We ran r²SCAN on cubic Ti₆AuSb [Pm-3, No. 200] and found that its bulk modulus is 129 GPa.